Calculated properties

Calculations on the reaction CoCp2 → Co(C5H5)* + C5H5* (dissociative adsorption) on Al(111) surface, no adsorbates or surface termination groups (1.10 nm² supercell) with r2SCAN+rVV10 (remark: the saddle covers only a later part of the step) yield a Co-C distance at the transition state (a bond that the reaction breaks, shortest of 5) of 2.55 Å, a Co-C distance at the transition state (a bond that the reaction breaks, longest of 5) of 4.09 Å and a lower bound on the transition state's imaginary frequency of 105 cm-1.